Calculated properties

[DFT (PBEsol)] cubic FeS4Ti2 in #216, (111) biaxial strain, ε = +1.5%: net magnetic moment μ = 0.00 μ_B/atom
[DFT (r2SCAN)] TiNbZn4 in F-43m, -3% biaxial strain in the (001) plane: ρ_calc = 7.861 g/cm^3, average nearest-neighbor distance = 2.562 Å, shortest Nb nearest-neighbour distance = 2.861 Å, maximum first-shell Nb–neighbour separation r_max = 3.024 Å, strain perpendicular to the (001) plane = 2.283 %
[DFT (r2SCAN)] monoclinic Co2In2LaY3 in #8, (001) biaxial strain, ε = -1%: calculated electronic band gap = 0.00 eV
[hybrid DFT (HSE06)] tetragonal In3Ti2 in #83: mean density of states in a window of roughly ±0.2 eV centred on E_F = 0.440 states/eV per atom, G_VRH = 54.36 GPa, VRH Young's modulus = 137.6 GPa, elastic stiffness constant C11 = 162.4 GPa, elastic stiffness constant C12 = 70.17 GPa, elastic stiffness constant C13 = 67.02 GPa
[SevenNet-l3i5 (machine-learned potential)] tetragonal CaMo2O8Pb in #82: atomic volume = 14.6 Å3/atom
[hybrid DFT (HSE06)] tetragonal bismuth titanate in #139, external pressure of 2.5 GPa (remark: doubtful: the result may have an error that comes from the set-up or the analysis): threshold energy for strong absorption (10 per micrometer) = 4.649 eV, spectral reflectance at 589 nm = 18.97 %, real part of the complex refractive index at 589 nm = 2.543, real part of the complex refractive index at 193 nm = 2.828, imaginary part of the refractive index at 193 nm = 1.979; vs lab value: Bi4Ti3O12 (phase not stated) at ambient pressure: refractive index 2.6725 (at 589 nm)
[DFT (PBEsol)] monoclinic Pd2S2SeTe in #4: lattice parameter a = 5.628 Å, lattice parameter b = 7.951 Å, cell length c = 5.808 Å, ρ_calc = 6.179 g/cm^3, average nearest-neighbor distance = 2.332 Å
[rev-vdW-DF2] triclinic selenium monosulfide in #1 (remark: doubtful: it relaxed to a cell whose proportions differ from the given one's by over 8%): CBM effective mass = 0.26 m_e